Cd3SnTe4 (I-42m) / DFT-r2SCAN / lattice parameter a: 6.730 angstrom / lattice parameter c: 13.40 angstrom